{"compound": "triclinic SnHfSiGeO7", "space_group": "P1", "method": "GGA-PBEsol", "remark": "doubtful: the cell and its end members may not have kept one structure", "mixing enthalpy with respect to C2 SnHfGe2O7 and C2 SnHfSi2O7 [meV atom⁻¹]": 2.687}